harmonic transition-state theory on RPBE//rev-vdW-DF2 run on CCHC(C)O* + O* -> CCC(C)O* + OH* on Mo (321) finished: base-10 logarithm of the per-site forward rate constant in s⁻¹ at 200 °C and unit coverages = -5.4, base-10 logarithm of the per-site forward rate constant in s⁻¹ at 300 °C and unit coverages = -2.1, base-10 logarithm of the per-site forward rate constant in s⁻¹ at 400 °C and unit coverages = 0.2, log10(k_rev/s⁻¹) at 300 °C, per site at unit coverages = 3.3
harmonic transition-state theory on r2SCAN+rVV10//rev-vdW-DF2 run on elementary step TiH(NH₂)F* → TiHF* + NH₂* on TiN(100) with mixed N/Ti termination (remark: the same calculation in rev-vdW-DF2 missed its lab check on barriers) finished: log10 of the forward rate coefficient in s⁻¹ at 200 °C = -4.4, log10 of the forward rate coefficient in s⁻¹ at 300 °C = -1.4, log10 of the forward rate coefficient in s⁻¹ at 400 °C = 0.7, log10(k_rev/s⁻¹) at 300 °C, per site at unit coverages = 10.1
harmonic transition-state theory on optB88-vdW//rev-vdW-DF2 run on bromine transfer to the surface (TiBr₄* → TiBr₃* + Br*) on Si-terminated C54-TiSi₂(111) with an initial Cl adatom density of 10.3 nm⁻², 1.36 nm² cell (remark: the same calculation in rev-vdW-DF2 missed its lab check on clean surfaces' barriers; the surface itself rearranges; the layer rearranges into a lower form than its reference; it may split as it lands; the layer has a lower arrangement that the search missed; the saddle has no imaginary mode on a rigid slab; counts from the reactant's rearranged layer; the top may be too high, as its layer is in a higher form than the reactant's; may include a further rebuilding of the surface; may be too fast, as any rise to the separated fragments isn't counted) finished: log10 of the forward rate coefficient in s⁻¹ at 200 °C = 1.4, log10 of the forward rate coefficient in s⁻¹ at 300 °C = 3.2, log10 of the forward rate coefficient in s⁻¹ at 400 °C = 4.4
harmonic transition-state theory on RPBE//rev-vdW-DF2 run on splitting of CHCHCHC* into CHCHC* and CH* on the (010) face of NiSi terminated by nickel and silicon (b the shortest axis, c the longest) (remark: the surface itself rearranges) finished: log10 of the forward rate coefficient in s⁻¹ at 200 °C = -5.6, log10 of the forward rate coefficient in s⁻¹ at 300 °C = -2.3, log10 of the forward rate coefficient in s⁻¹ at 400 °C = 0.0, log10(k_rev/s⁻¹) at 300 °C, per site at unit coverages = -2.0
harmonic transition-state theory on rev-vdW-DF2 run on reaction Rh(acac)(cod)* → Rh(cyclo[CH2CH2CHCHCH2CHCHCH])(acac)* + H* on Rh(111), acac: acetylacetonate, cod: 1,5-cyclooctadiene (remark: this method missed its lab check on barriers) finished: log10 of the forward rate coefficient in s⁻¹ at 200 °C = 6.5, log10 of the forward rate coefficient in s⁻¹ at 300 °C = 7.6, log10 of the forward rate coefficient in s⁻¹ at 400 °C = 8.3, log10(k_rev/s⁻¹) at 300 °C, per site at unit coverages = 3.6, log10 of the probability of reaction per surface impingement from the gas at 300 °C = 0.0
harmonic transition-state theory on RPBE//rev-vdW-DF2 run on reaction Al(CH3CH(CH2)CH3)(iPr-amd)* → Al(iPr-amd)* + CH3CH(CH2)CH3* on Al/Ni-terminated NiAl(110), iPr-amd: N,N'-diisopropylacetamidinate finished: log10 of the forward rate coefficient in s⁻¹ at 200 °C = 8.6, log10 of the forward rate coefficient in s⁻¹ at 300 °C = 9.5, log10 of the forward rate coefficient in s⁻¹ at 400 °C = 10.2, log10(k_rev/s⁻¹) at 300 °C, per site at unit coverages = 6.6
harmonic transition-state theory on rev-vdW-DF2 run on NH* → H* + N* on Si-terminated TaSi₂(101̄2) (remark: this method missed its lab check on barriers; the surface itself rearranges) finished: log10 of the forward rate coefficient in s⁻¹ at 200 °C = -0.7, log10 of the forward rate coefficient in s⁻¹ at 300 °C = 1.7, log10 of the forward rate coefficient in s⁻¹ at 400 °C = 3.4, log10(k_rev/s⁻¹) at 300 °C, per site at unit coverages = 2.6
harmonic transition-state theory on rev-vdW-DF2 run on the reaction CCN* → CN* + C* on Si-terminated CoSi2(111) (remark: this method missed its lab check on barriers) finished: log10 of the forward rate coefficient in s⁻¹ at 200 °C = 0.6, log10 of the forward rate coefficient in s⁻¹ at 300 °C = 2.7, log10 of the forward rate coefficient in s⁻¹ at 400 °C = 4.2
harmonic transition-state theory on rev-vdW-DF2 run on CH₂CH* + O* -> C₂H₂* + OH* on Cu (111) (remark: this method missed its lab check on barriers) finished: base-10 logarithm of the per-site forward rate constant in s⁻¹ at 200 °C and unit coverages = 5.1, base-10 logarithm of the per-site forward rate constant in s⁻¹ at 300 °C and unit coverages = 6.4, base-10 logarithm of the per-site forward rate constant in s⁻¹ at 400 °C and unit coverages = 7.4, log10(k_rev/s⁻¹) at 300 °C, per site at unit coverages = 1.7
harmonic transition-state theory on rev-vdW-DF2 run on reaction Ru(CH2CHCHCH2)(PhEt)* → Ru(CH2CHCHCH)(PhEt)* + H* on Ru(10-11), PhEt: ethylbenzene (remark: this method missed its lab check on barriers; the barrier may be far too high, as the path may not begin at the reactant's lowest pose) finished: log10 of the forward rate coefficient in s⁻¹ at 200 °C = 5.7, log10 of the forward rate coefficient in s⁻¹ at 300 °C = 7.1, log10 of the forward rate coefficient in s⁻¹ at 400 °C = 8.2, log10(k_rev/s⁻¹) at 300 °C, per site at unit coverages = 5.8, log10 of the probability of reaction per surface impingement from the gas at 300 °C = 0.0
harmonic transition-state theory on RPBE//rev-vdW-DF2 run on the reaction CCHCH2CHC* → CCHCHCHC* + H* on Ir(111) finished: log10 of the forward rate coefficient in s⁻¹ at 200 °C = 1.7, log10 of the forward rate coefficient in s⁻¹ at 300 °C = 3.7, log10 of the forward rate coefficient in s⁻¹ at 400 °C = 5.1, log10(k_rev/s⁻¹) at 300 °C, per site at unit coverages = 2.7
harmonic transition-state theory on RPBE//rev-vdW-DF2 run on reaction Co(iPr-dad)* → Co(CH3CH(CH3)NCHCHNC(CH3)CH3)* + H* on Al/Co-terminated CoAl(110), iPr-dad: 1,4-diisopropyl-1,4-diazabutadiene finished: log10 of the forward rate coefficient in s⁻¹ at 200 °C = 11.6, log10 of the forward rate coefficient in s⁻¹ at 300 °C = 11.8, log10 of the forward rate coefficient in s⁻¹ at 400 °C = 12.0, log10(k_rev/s⁻¹) at 300 °C, per site at unit coverages = 6.5
harmonic transition-state theory on optB88-vdW//rev-vdW-DF2 run on reaction Rh(PF3)* → Rh* + PF3* on Si-terminated MnP-type RhSi(011) (axes b < a < c) (remark: the same calculation in rev-vdW-DF2 missed its lab check on barriers) finished: log10 of the forward rate coefficient in s⁻¹ at 200 °C = -3.1, log10 of the forward rate coefficient in s⁻¹ at 300 °C = -0.4, log10 of the forward rate coefficient in s⁻¹ at 400 °C = 1.5, log10(k_rev/s⁻¹) at 300 °C, per site at unit coverages = 5.6
harmonic transition-state theory on RPBE//rev-vdW-DF2 run on SiH₂Cl* → SiHCl* + H* on the Sc/Si-terminated ScSi(010) surface (lattice constants c < a < b) (remark: no saddle, as the path falls straight to the products) finished: log10 of the forward rate coefficient in s⁻¹ at 200 °C = 9.7, log10 of the forward rate coefficient in s⁻¹ at 300 °C = 10.1, log10 of the forward rate coefficient in s⁻¹ at 400 °C = 10.3, log10(k_rev/s⁻¹) at 300 °C, per site at unit coverages = 9.6
harmonic transition-state theory on rev-vdW-DF2 run on the reaction Ru(tmm)(CO)* → Ru(CO)* + tmm* on Ru/Si-terminated CsCl-type RuSi(110), tmm: trimethylenemethane (remark: this method missed its lab check on barriers; the barrier may be too low, as DFT didn't follow the whole path; DFT didn't follow the whole path) finished: log10 of the forward rate coefficient in s⁻¹ at 200 °C = -5.7, log10 of the forward rate coefficient in s⁻¹ at 300 °C = -2.4, log10 of the forward rate coefficient in s⁻¹ at 400 °C = -0.1, log10(k_rev/s⁻¹) at 300 °C, per site at unit coverages = 5.4
harmonic transition-state theory on rev-vdW-DF2 run on elementary step SiCl₂CH₂CHCH₂* → CH₂CHCH₂* + SiCl₂* on CoSi(100) with mixed Co/Si termination (remark: this method missed its lab check on barriers) finished: log10 of the forward rate coefficient in s⁻¹ at 200 °C = 4.5, log10 of the forward rate coefficient in s⁻¹ at 300 °C = 6.0, log10 of the forward rate coefficient in s⁻¹ at 400 °C = 7.0, log10(k_rev/s⁻¹) at 300 °C, per site at unit coverages = 8.6
harmonic transition-state theory on r2SCAN+rVV10//rev-vdW-DF2 run on reaction Ir(C2H4)(Cp)* → Ir(C2H4)* + (Cp)* on Si-terminated IrSi(011) (axes b < a < c) (remark: the same calculation in rev-vdW-DF2 missed its lab check on barriers) finished: log10 of the forward rate coefficient in s⁻¹ at 200 °C = 7.1, log10 of the forward rate coefficient in s⁻¹ at 300 °C = 8.1, log10 of the forward rate coefficient in s⁻¹ at 400 °C = 8.8, log10(k_rev/s⁻¹) at 300 °C, per site at unit coverages = 6.7
harmonic transition-state theory on rev-vdW-DF2 run on AlH₃Cl* + TiCl₃* -> TiHCl₃* + AlH₂Cl* on Al-terminated Al₃Ti (110) (remark: this method missed its lab check on barriers; the saddle is only one stage's, and another may be higher; DFT didn't follow the whole path) finished: base-10 logarithm of the per-site forward rate constant in s⁻¹ at 200 °C and unit coverages = 6.9, base-10 logarithm of the per-site forward rate constant in s⁻¹ at 300 °C and unit coverages = 7.9, base-10 logarithm of the per-site forward rate constant in s⁻¹ at 400 °C and unit coverages = 8.6, log10(k_rev/s⁻¹) at 300 °C, per site at unit coverages = 4.5
harmonic transition-state theory on optB88-vdW//rev-vdW-DF2 run on Hf(N(CH₃)₂)(NH)* → Hf(NH)* + N(CH₃)₂* over the Hf/N-terminated HfN (100) surface (remark: the same calculation in rev-vdW-DF2 missed its lab check on barriers; the program warned about an electronic state) finished: log10 of the forward rate coefficient in s⁻¹ at 200 °C = -0.7, log10 of the forward rate coefficient in s⁻¹ at 300 °C = 1.7, log10 of the forward rate coefficient in s⁻¹ at 400 °C = 3.3, log10(k_rev/s⁻¹) at 300 °C, per site at unit coverages = 8.7
harmonic transition-state theory on r2SCAN+rVV10//rev-vdW-DF2 run on dissociation of adsorbed HCN into adsorbed CN and H on the Si/Ti-terminated Ti₅Si₃(0001) surface (remark: the same calculation in rev-vdW-DF2 missed its lab check on barriers; run without spin, with rev-vdW-DF2's change with spin added; the program warned about an electronic state) finished: log10 of the forward rate coefficient in s⁻¹ at 200 °C = -4.9, log10 of the forward rate coefficient in s⁻¹ at 300 °C = -1.7, log10 of the forward rate coefficient in s⁻¹ at 400 °C = 0.6, log10(k_rev/s⁻¹) at 300 °C, per site at unit coverages = -3.9, log10 of the probability of reaction per surface impingement from the gas at 300 °C = 0.0
harmonic transition-state theory on r2SCAN+rVV10//rev-vdW-DF2 run on CH₂NH(ads) → CH₂N(ads) + H(ads) on Al-terminated Al₃Ta(110) (remark: the same calculation in rev-vdW-DF2 missed its lab check on barriers) finished: log10 of the forward rate coefficient in s⁻¹ at 200 °C = 0.6, log10 of the forward rate coefficient in s⁻¹ at 300 °C = 2.8, log10 of the forward rate coefficient in s⁻¹ at 400 °C = 4.4, log10(k_rev/s⁻¹) at 300 °C, per site at unit coverages = 3.2, log10 of the probability of reaction per surface impingement from the gas at 300 °C = -1.0
harmonic transition-state theory on r2SCAN+rVV10//rev-vdW-DF2 run on H-transfer step from adsorbed HCN to the W(110) surface, HCN* → CN* + H* (remark: the same calculation in rev-vdW-DF2 missed its lab check on barriers) finished: log10 of the forward rate coefficient in s⁻¹ at 200 °C = 1.5, log10 of the forward rate coefficient in s⁻¹ at 300 °C = 3.6, log10 of the forward rate coefficient in s⁻¹ at 400 °C = 5.1, log10(k_rev/s⁻¹) at 300 °C, per site at unit coverages = 1.3, log10 of the probability of reaction per surface impingement from the gas at 300 °C = 0.0
harmonic transition-state theory on rev-vdW-DF2 run on reaction Nb(N(CH3)2)2* + H* → Nb(N(CH3)2)* + HN(CH3)2* on Si-terminated NbSi2(10-12) (remark: this method missed its lab check on barriers) finished: base-10 logarithm of the per-site forward rate constant in s⁻¹ at 200 °C and unit coverages = 1.3, base-10 logarithm of the per-site forward rate constant in s⁻¹ at 300 °C and unit coverages = 3.8, base-10 logarithm of the per-site forward rate constant in s⁻¹ at 400 °C and unit coverages = 5.5, log10(k_rev/s⁻¹) at 300 °C, per site at unit coverages = 6.6
harmonic transition-state theory on optB88-vdW//rev-vdW-DF2 run on SiH₂Cl(ads) → SiHCl(ads) + H(ads) on Si-terminated PtSi(011) (axes b < a < c) (remark: the same calculation in rev-vdW-DF2 missed its lab check on barriers) finished: log10 of the forward rate coefficient in s⁻¹ at 200 °C = 6.3, log10 of the forward rate coefficient in s⁻¹ at 300 °C = 7.3, log10 of the forward rate coefficient in s⁻¹ at 400 °C = 8.0, log10(k_rev/s⁻¹) at 300 °C, per site at unit coverages = 5.4